Calculated properties

Task: estimate the WC result for MgCoSn (P4/nmm) (remark: doubtful: it includes the strain energy of another functional's geometry).
Answer: formation energy -0.2 eV/atom

Task: estimate the r²SCAN result for GaAl3N2P2 (P3m1) (-0.75% biaxial strain in the (11-20) plane).
Answer: theoretical band gap 0.0 eV